Calculated properties

Task: estimate the r2SCAN result for ScHf2Zr3N6 (C2/m).
Answer: elastic stiffness C44 194 GPa, elastic stiffness C55 192 GPa, elastic stiffness C66 167 GPa, elastic stiffness C15 -34.6 GPa, elastic stiffness C25 37.2 GPa and elastic stiffness C35 -1.5 GPa

Q: What does r2SCAN+rVV10 give for BOS (P1, #1)?
A: The elastic stiffness C45 is -0.3 GPa, the elastic stiffness C46 is 0.3 GPa and the elastic stiffness C56 is 3.6 GPa.

Task: estimate the r2SCAN result for Pt8B2P (C2/m).
Answer: elastic stiffness C44 48.8 GPa, elastic stiffness C55 108 GPa, elastic stiffness C66 95.3 GPa, elastic stiffness C15 -22.3 GPa, elastic stiffness C25 70.4 GPa and elastic stiffness C35 0.1 GPa

Task: estimate the r2SCAN result for MnFeAl2 (P4/mmm).
Answer: elastic stiffness C11 176 GPa, elastic stiffness C12 110 GPa, elastic stiffness C13 87.7 GPa, elastic stiffness C33 160 GPa, elastic stiffness C44 117 GPa and elastic stiffness C66 137 GPa

Task: estimate the r2SCAN result for Pd3SbAs (C2/m, #12).
Answer: elastic stiffness C11 123 GPa, elastic stiffness C12 83.7 GPa, elastic stiffness C13 85.6 GPa, elastic stiffness C22 189 GPa, elastic stiffness C23 96.9 GPa and elastic stiffness C33 182 GPa

Task: estimate the r2SCAN result for Sc6Co2In (Immm, #71).
Answer: elastic stiffness C11 119 GPa, elastic stiffness C12 44.3 GPa, elastic stiffness C13 53.0 GPa, elastic stiffness C22 119 GPa, elastic stiffness C23 52.5 GPa and elastic stiffness C33 129 GPa

Task: estimate the r2SCAN result for Sc2CoGaC (P4/mmm, #123).
Answer: elastic stiffness C11 257 GPa, elastic stiffness C12 25.7 GPa, elastic stiffness C13 62.0 GPa, elastic stiffness C33 273 GPa, elastic stiffness C44 68.5 GPa and elastic stiffness C66 52.4 GPa

Task: estimate the r2SCAN result for Sc2Ni6Ga (C2/m, #12).
Answer: elastic stiffness C44 29.8 GPa, elastic stiffness C55 55.7 GPa, elastic stiffness C66 71.6 GPa, elastic stiffness C15 19.2 GPa, elastic stiffness C25 -14.6 GPa and elastic stiffness C35 7.7 GPa

Task: estimate the r2SCAN result for Zr8CO3 (C2/m, #12).
Answer: elastic stiffness C44 114 GPa, elastic stiffness C55 77.0 GPa, elastic stiffness C66 71.8 GPa, elastic stiffness C15 2.1 GPa, elastic stiffness C25 36.0 GPa and elastic stiffness C35 -28.1 GPa

Q: What does r2SCAN give for AgCr2S4 (Fd-3m)?
A: The elastic stiffness C11 is 108 GPa, the elastic stiffness C12 is 76.0 GPa and the elastic stiffness C44 is 28.2 GPa.

Task: estimate the r2SCAN result for TiWB3 (Cmcm, #63).
Answer: elastic stiffness C44 262 GPa, elastic stiffness C55 265 GPa and elastic stiffness C66 275 GPa

Q: What does r2SCAN give for MnAl10 (Fd-3m, #227)?
A: The elastic stiffness C11 is 129 GPa, the elastic stiffness C12 is 61.8 GPa and the elastic stiffness C44 is 52.1 GPa.